Computed values

r²SCAN+rVV10 with HSE06 band edges run on lithium bromide (110) (Fm3̄m)/gadolinium oxide (110) (Ia3̄) heterostructure (remark: 4f levels left out) finished: valence offset (film less substrate) = 1.30 eV, conduction offset (film less substrate) = 2.04 eV
r²SCAN+rVV10 with HSE06 band edges run on F-43m ZnTe(110) on Fm-3m PbSe(110), fit 3 finished: valence offset (film less substrate) = -0.267 eV, conduction offset (film less substrate) = 1.46 eV
r²SCAN+rVV10 with HSE06 band edges run on C2/c BiVO4(010) on Cmcm Gd3NbO7(010) (remark: 4f levels left out) finished: valence offset (film less substrate) = -0.736 eV, conduction offset (film less substrate) = -1.86 eV
r²SCAN+rVV10 with HSE06 band edges run on zinc selenide (110) (F4̄3m)/hafnium oxide (110) (Fm3̄m) heterostructure finished: valence offset (film less substrate) = 2.36 eV, conduction offset (film less substrate) = -0.732 eV
r²SCAN+rVV10 with HSE06 band edges run on sodium bromide (100) (Fm3̄m)/lanthanum oxysulfide (0001) (P3̄m1) heterostructure finished: valence offset (film less substrate) = -1.11 eV, conduction offset (film less substrate) = 0.145 eV
r²SCAN+rVV10 with HSE06 band edges run on yttrium fluoride (111) (Pnma)/RbO (011) (Immm) heterostructure finished: valence offset (film less substrate) = -5.90 eV, conduction offset (film less substrate) = 0.911 eV
r²SCAN+rVV10 with HSE06 band edges run on silicon nitride (101̄0) (P31c)/zinc selenide (110) (F4̄3m) heterostructure finished: valence offset (film less substrate) = -1.17 eV, conduction offset (film less substrate) = 2.63 eV
r²SCAN+rVV10 with HSE06 band edges run on scandium fluoride (100) (Pm3̄m)/bismuth oxychloride (001) (P4/nmm) heterostructure finished: valence offset (film less substrate) = -2.92 eV, conduction offset (film less substrate) = 2.51 eV
r²SCAN+rVV10 with HSE06 band edges run on molybdenum disulfide (0001) (P6₃/mmc)/lanthanum aluminate (101̄4) (R3̄c) heterostructure, fit 3 finished: valence offset (film less substrate) = 2.02 eV, conduction offset (film less substrate) = -1.78 eV
r²SCAN+rVV10 with HSE06 band edges run on sodium iodide (100) (Fm3̄m)/Si₂CN₄ (100) (Aea2) heterostructure finished: valence offset (film less substrate) = 0.573 eV, conduction offset (film less substrate) = -0.727 eV
r²SCAN+rVV10 with HSE06 band edges run on barium fluoride (111) (Fm3̄m)/palladium thiophosphate (0001) (P3̄m1) heterostructure finished: valence offset (film less substrate) = -1.84 eV, conduction offset (film less substrate) = 4.47 eV
r²SCAN+rVV10 with HSE06 band edges run on lead fluoride (111) (Fm3̄m)/molybdenum ditelluride (0001) (P6₃/mmc) heterostructure finished: valence offset (film less substrate) = -2.48 eV, conduction offset (film less substrate) = 1.74 eV